Calculated properties

Ag1 Cl6 Mn1 Sn1 Tl1 [R3, rhombohedral] by DFT-r2SCAN → energy at which optical absorption first reaches 10 per micrometre 3.474 eV, reflectivity at 589 nm 14.08 %, refractive index at 589 nm 2.201, extinction coefficient at 589 nm 0.000, refractive index at 193 nm 2.035, extinction coefficient at 193 nm 1.248
Mo1 O4 Zn2 [C2/c, monoclinic], +2.4% uniaxial strain along [010] by DFT-r2SCAN → cell parameter a 7.846 Å, lattice constant b 11.19 Å, unit-cell parameter c 4.766 Å, density 5.116 g/cm3, average nearest-neighbor distance 1.862 Å, minimum first-shell coordination distance d_min of Mo 1.774 Å
NaFeAlH6 [P312], +1.5% biaxial strain in the (0001) plane by DFT-PBEsol → cell volume per atom 9.1 A^3/atom
Ag1 Cu4 Sn1 [C2, monoclinic] by HSE12s → cell volume per atom 14.8 A^3/atom
Mo2 Ni2 W1 [I4mm, tetragonal] by DFT-PBEsol → DOS within ~0.2 eV of EF 0.370 states/eV per atom
Ge4 Nb1 Ta2 Ti3 [Amm2, orthorhombic], -1% biaxial strain in the (001) plane by DFT-r2SCAN → cell volume per atom 16.0 A^3/atom
Cl5 Mn1 Sc1 [C2/c, monoclinic], spins parallel by DFT-r2SCAN → net spin moment 0.71 μ_B/atom
Cl1 H1 O1 Sr1 [P63mc, hexagonal], +0.75% biaxial strain in the (11-20) plane by DFT-HSE06 → calculated band gap Eg 6.51 eV